Crystal; Space group; Functional; Remark; Energy of formation [eV/atom]
trigonal strontium lead telluride SrPb₂Te₃; P3̄m1, no. 164; rSCAN; -; -0.99
tetragonal intermetallic ScPdAg; I4mm, no. 107; rev-vdW-DF2; -; -0.60
In2Ga2AlN5; R3m; rev-vdW-DF2; -; -0.47
La2P; I41/amd; r2SCAN+SOC; -; -1.10
monoclinic ZnHg₂TeSSe; P2₁, no. 4; PET-MAD-S 1.6 (machine-learned potential); -; -0.41
cubic intermetallic Ti₂WNi; Fm3̄m, no. 225; r2SCAN+rVV10; -; -0.16
orthorhombic intermetallic TiMoCo₂; Cmmm, no. 65; MACE-MPA-0 (machine-learned potential); -; -0.12
MgHgSi2As4; I-4; GGA-PBEsol; -; -0.15
rhombohedral potassium niobium selenide KNbSe₃; R3̄, no. 148; r²SCAN; -; -1.06
Zr2Ti2GeSi; P4mm; PET-OMat-S (machine-learned potential); -; -0.76
triclinic copper niobium oxide CuNb₂O₆; P1̄, no. 2; r²SCAN; not the ground state; -2.39
rhombohedral sodium scandium copper chloride NaScCu₂Cl₆; R3̄, no. 148; LDA; doubtful: it includes the strain energy of another functional's geometry; -1.51